{"formula": "Sc4SiTe3", "sg": "I4/mmm", "xc": "r²SCAN", "lattice constant a [Å]": 5.768, "c-axis lattice parameter [Å]": 11.73}
{"formula": "KNaRu2O6", "sg": "C2/c", "case": "point defect Ba_K, 1 in 4", "xc": "HSE06", "remark": "not the ground state", "calculated maximum bandgap in the neighbourhood of the Fermi energy [eV]": 1.181, "calculated electronic gap between occupied and empty levels [eV]": 1.181, "largest single-site spin moment (m_max) [Bohr magnetons]": 0.504}
{"formula": "Al8P7As", "sg": "Amm2", "case": "point defect V_P^0 (site 2 of 5), 32-atom cell", "xc": "r²SCAN+D3(BJ)", "largest single-site spin moment (m_max) [Bohr magnetons]": 0.079}
{"formula": "Ge5Si", "sg": "P21/m", "xc": "LDA", "remark": "doubtful: it includes the strain energy of another functional's geometry", "formation enthalpy [eV/atom]": 0.01}
{"formula": "Ti3Mo2Pt", "sg": "Cmmm", "xc": "EAM (force field)", "B0 [GPa]": 173}
{"formula": "(101) NiCuIn4 surface", "sg": "P4/mmm", "case": "3.6 Å film", "xc": "HSE06", "remark": "doubtful: it includes the strain energy of another functional's geometry", "specific surface energy [J/m²]": 0.77}
{"formula": "Zr5Pb3S", "sg": "P63/mcm", "xc": "BEEF-vdW", "electronic density of states near the Fermi level (within about 0.4 eV) [states/eV per atom]": 0.565}
{"formula": "21R-carborundum", "case": "point defect Na_Si (site 6 of 7), 3.57% Na", "xc": "PBEsol", "calculated maximum bandgap in the neighbourhood of the Fermi energy [eV]": 0.731, "calculated electronic gap between occupied and empty levels [eV]": 0.440, "experiment": "undoped SiC (21R, R3m): band gap 2.86 eV (4.2 K, indirect, exciton gap (exciton binding energy not added))"}
{"formula": "MgZrPdAg", "sg": "F-43m", "xc": "r²SCAN+SOC", "electronic density of states near the Fermi level (within about 0.2 eV) [states/eV per atom]": 0.731, "mean Fermi velocity ⟨vF⟩ [10⁵ m/s]": 4.217}
{"formula": "(11-20) KHoS2 surface", "sg": "R-3m", "case": "4.0 Å film", "xc": "PBEsol", "remark": "not the ground state", "specific surface energy [J/m²]": 0.57}
{"formula": "Ti2InN", "sg": "R-3m", "case": "(11-20) surface, 9.2 Å film", "xc": "PBEsol", "electronic density of states near the Fermi level (within about 0.2 eV) [states/eV per atom]": 0.576}
{"formula": "(110) AgCuAu2Sn2 surface", "sg": "Cmme", "case": "5.3 Å film", "xc": "r²SCAN+SOC", "electronic density of states near the Fermi level (within about 0.2 eV) [states/eV per atom]": 0.380}